Within r2SCAN, MgIr4Sn6 (space group I-42m) is found to have an interband ε2 (0.5 eV) of 20, an interband ε2 (0.75 eV) of 10, an interband ε2 (1 eV) of 16, an interband ε2 (1.25 eV) of 13, an interband ε2 (1.5 eV) of 10 and an interband ε2 (2 eV) of 11.
Pt2GaGe (space group P21/m) was studied in r2SCAN, where its interband ε2 (3 eV) equals 16 and its interband ε2 (5 eV) equals 9.6.
Ti4WIr (space group P-3m1) was studied in r2SCAN, where its interband ε2 (3 eV) equals 16 and its interband ε2 (5 eV) equals 11.
Within r2SCAN, Y3Pd2Ga9 (space group Immm) is found to have an interband ε2 (3 eV) of 17 and an interband ε2 (5 eV) of 8.5.
Within r2SCAN, LaYRu2Sn2 (space group Cm) is found to have an interband ε2 (0.5 eV) of 45, an interband ε2 (0.75 eV) of 32, an interband ε2 (1 eV) of 32, an interband ε2 (1.25 eV) of 26, an interband ε2 (1.5 eV) of 27 and an interband ε2 (2 eV) of 18.
Within r2SCAN, V4P2N (space group Pbam) is found to have an interband ε2 (3 eV) of 13 and an interband ε2 (5 eV) of 12.
Within r2SCAN, La3Ir2 (space group R-3) is found to have an interband ε2 (3 eV) of 16 and an interband ε2 (5 eV) of 8.4.
Within r2SCAN, NbRh2Au (space group P4/mmm) is found to have an interband ε2 (0.5 eV) of 25, an interband ε2 (0.75 eV) of 30, an interband ε2 (1 eV) of 41, an interband ε2 (1.25 eV) of 41, an interband ε2 (1.5 eV) of 41 and an interband ε2 (2 eV) of 47.
Within r2SCAN+rVV10, SrBi (space group P4/mmm) is found to have an interband ε2 (0.5 eV) of 2.8, an interband ε2 (0.75 eV) of 2.7, an interband ε2 (1 eV) of 2.2, an interband ε2 (1.25 eV) of 3.9, an interband ε2 (1.5 eV) of 5.2 and an interband ε2 (2 eV) of 6.1.
Within r2SCAN, Ca3Cu3Ga (space group C2/m) is found to have an interband ε2 (3 eV) of 5.9 and an interband ε2 (5 eV) of 3.7.
Pt6CuAl (space group P4/mmm) was studied in r2SCAN, where its interband ε2 (3 eV) equals 14 and its interband ε2 (5 eV) equals 5.0.
AuSn5Te4 (space group I4/mmm) was studied in r2SCAN+rVV10, where its interband ε2 (0.5 eV) equals 41, its interband ε2 (0.75 eV) equals 58, its interband ε2 (1 eV) equals 55, its interband ε2 (1.25 eV) equals 54, its interband ε2 (1.5 eV) equals 51 and its interband ε2 (2 eV) equals 27.